Ti2PdAuGa4 (Amm2)
functional: MGGAC
density of states within about 0.2 eV of the Fermi level: 0.663 states/eV per atom

LaMo2SiGeC (P4mm)
functional: HISS
density of states within about 0.2 eV of the Fermi level: 0.259 states/eV per atom

RuSc₄ (I4/m), in the unit cell of Sc₄Co
functional: WC
density of states within about 0.2 eV of the Fermi level: 1.105 states/eV per atom

Sn₃Ni₄Ti (I4/mmm)
functional: DFT (PBEsol)
density of states within about 0.2 eV of the Fermi level: 0.450 states/eV per atom

AgPd₂CoMg₄ (R3̄m)
functional: WC
remark: not the ground state
density of states within about 0.2 eV of the Fermi level: 0.504 states/eV per atom
spin polarisation near the Fermi level: -16.81 %
largest spin moment on one atom: 0.834 μB

AlW7 (P4/mmm)
functional: LDA (VWN)
density of states within about 0.2 eV of the Fermi level: 0.597 states/eV per atom

Ga₂AuRh₄Fe (P4/mmm), in the unit cell of FeRh₄CuGa₂
functional: r2SCAN meta-GGA
density of states within about 0.2 eV of the Fermi level: 0.490 states/eV per atom
spin polarisation near the Fermi level: -58.33 %
largest spin moment on one atom: 3.354 μB

PtSn₂Te₆ (P3̄m1)
functional: BEEF-vdW
density of states within about 0.2 eV of the Fermi level: 0.417 states/eV per atom
shear modulus (Hill average): 10.43 GPa
Young's modulus (Hill average): 27.76 GPa
elastic constant C11: 72.98 GPa
elastic constant C12: 30.17 GPa
elastic constant C13: 16.03 GPa

FeYB (P4/nmm), +1% biaxial strain parallel to (001)
functional: DFT (PBEsol)
density of states within about 0.2 eV of the Fermi level: 1.039 states/eV per atom
spin polarisation near the Fermi level: -16.65 %
largest spin moment on one atom: 0.641 μB
magnetocrystalline anisotropy (positive for an easy axis): 0.020 meV/atom
magnetocrystalline anisotropy per volume (positive for an easy axis): 0.208 MJ/m³
orbital moment of the most magnetic element: 0.019 μB

Cu₂Ge₃Se₅ (R3̄m)
functional: r2SCAN meta-GGA
density of states within about 0.2 eV of the Fermi level: 0.265 states/eV per atom

TiTa₂SiC₄ (P3m1), +1% biaxial strain parallel to (101̄0)
functional: HSE06 hybrid DFT
density of states within about 0.2 eV of the Fermi level: 0.391 states/eV per atom
energy relative to the unstrained cell: 2.334 meV/atom
mean in-plane stress, positive in tension: 3.079 GPa

AlPt₅Ge (P4/mmm)
functional: DFT (PBEsol)
density of states within about 0.2 eV of the Fermi level: 0.460 states/eV per atom
shear modulus (Hill average): 88.75 GPa
Young's modulus (Hill average): 235.6 GPa
elastic constant C11: 319.2 GPa
elastic constant C12: 199.5 GPa
elastic constant C13: 175.8 GPa